Computed values

compound & symmetry & system & theory & result \\
\hline
tetragonal titanium iridium nickel germanide TiIrNi2Ge2 & P4mm & - & WC & electronic density of states near the Fermi level (within about 0.2 eV) 1.056 states/eV per atom \\
tetragonal gadolinium manganese silicide GdMnSi & P4/nmm & - & TM & electronic density of states near the Fermi level (within about 0.2 eV) 0.575 states/eV per atom; spin polarization ratio near the Fermi energy -5.65 %; largest on-site spin moment 6.898 μ_B \\
Au5Zn & P-62m & - & DFT (PBEsol) & electronic density of states near the Fermi level (within about 0.2 eV) 0.279 states/eV per atom \\
hexagonal InGeP & P63mc & - & WC & electronic density of states near the Fermi level (within about 0.2 eV) 0.427 states/eV per atom \\
1T'-TaTe2 & C2/m & at 6 GPa & DFT-LDA & electronic density of states near the Fermi level (within about 0.2 eV) 0.361 states/eV per atom \\
USn & Pm-3m & - & PBEsol+SOC & electronic density of states near the Fermi level (within about 0.2 eV) 2.928 states/eV per atom; largest on-site spin moment 2.369 μ_B; maximum absolute m_orb over all atomic sites 2.200 μ_B \\
WNb2S6 & P-6m2 & at 1 GPa & rev-vdW-DF2 & electronic density of states near the Fermi level (within about 0.2 eV) 0.578 states/eV per atom \\
hexagonal hafnium vanadium nitride Hf2V3N5 & P-6m2 & - & r2SCAN meta-GGA & electronic density of states near the Fermi level (within about 0.2 eV) 0.384 states/eV per atom \\
monoclinic La4InSbSe2 & P2/m & - & DFT (PBEsol) & electronic density of states near the Fermi level (within about 0.2 eV) 0.525 states/eV per atom; Voigt–Reuss–Hill shear modulus 27.14 GPa; polycrystalline Young's modulus (Hill) 70.97 GPa; Poisson's ratio from the Hill-averaged bulk and shear moduli 0.307; polycrystalline longitudinal elastic wave velocity vl 3.883 km s⁻¹; aggregate shear-wave velocity VS 2.047 km s⁻¹ \\
Zr5Cu2In & I4/mmm & on the lattice of Zr5Cu2Al & SCAN+rVV10 & electronic density of states near the Fermi level (within about 0.2 eV) 0.807 states/eV per atom \\
Mn4PdAl5 & P4/mmm & - & DFT-LDA & electronic density of states near the Fermi level (within about 0.2 eV) 0.561 states/eV per atom; spin polarization ratio near the Fermi energy -41.43 %; largest on-site spin moment 2.044 μ_B \\
rhombohedral In2Al2P3Sb & R3m & - & DFT-LDA & electronic density of states near the Fermi level (within about 0.2 eV) 0.080 states/eV per atom \\
cubic Pd-Cu-Sn compound PdCu4Sn & F-43m & - & DFT (PBEsol) & electronic density of states near the Fermi level (within about 0.2 eV) 0.483 states/eV per atom \\
tetragonal Sc-Ru-In compound ScRuIn5 & P4/mmm & - & r2SCAN meta-GGA & electronic density of states near the Fermi level (within about 0.2 eV) 0.415 states/eV per atom; Voigt–Reuss–Hill shear modulus 37.16 GPa; polycrystalline Young's modulus (Hill) 97.07 GPa; elastic modulus C11 142.5 GPa; elastic modulus C12 41.20 GPa; elastic modulus C13 65.84 GPa \\
MnZn2InN & P4/mmm & on the lattice of MnCo2InN & HSE06 hybrid DFT & electronic density of states near the Fermi level (within about 0.2 eV) 0.158 states/eV per atom; spin polarization ratio near the Fermi energy 55.17 %; largest on-site spin moment 3.208 μ_B \\
MoTaS4 & P-6m2 & on the lattice of MoReS4 & rev-vdW-DF2 & electronic density of states near the Fermi level (within about 0.2 eV) 0.403 states/eV per atom \\